We ran hybrid DFT (HSE06) on PdAlTe₄ (palladium aluminum telluride) (C2/m) and found that its computed electronic band gap is 0.00 eV.
When CuSn₂GaO₄ (copper tin gallium oxide) (C2/m) (+2% uniaxial strain along [001]) is calculated with optB88-vdW, the mean atomic volume is 15.2 A^3/atom.
We ran DFT (r2SCAN) on CaInGa₂ intermetallic (Cmcm) and found that its calculated density is 5.467 g/cm³, its mean nearest-neighbour distance is 2.793 Å, its a-axis lattice constant is 4.492 Å, its lattice parameter b is 11.51 Å, its c is 6.919 Å and its mean bond length between the In site and its 9 nearest neighbours is 3.042 Å.
We ran DFT (r2SCAN) on Cs2RbRhCl6 (Fm-3m) (remark: without LO-TO splitting) and found that its highest optical phonon frequency at Γ is 323 cm-1.
When C₂Ge₃Pb₅ (R3m) (at 4 GPa) is calculated with MACE-MPA-0 (machine-learned potential) (remark: without LO-TO splitting), the highest optical phonon frequency at Γ is 420 cm-1.
When In4Se3S3 (Cm) is calculated with DFT-LDA (remark: doubtful: it includes the strain energy of another functional's geometry), the excess enthalpy over a mechanical mixture of Cm In₂S₃ and Cm In₂Se₃ is 6.501 meV per atom.
When Ti₂NiSi (titanium nickel silicide) (P4/mmm) is calculated with SevenNet-l3i5 (machine-learned potential), the bulk modulus K is 156 GPa.
When CaTaVO₆ (calcium tantalum vanadium oxide) (Cm) is calculated with DFT (PBEsol) (remark: doubtful: the cell and its end members may not have kept one structure), the excess enthalpy over a mechanical mixture of C2/m CaV₂O₆ and C2/m CaTa₂O₆ is 59.93 meV per atom.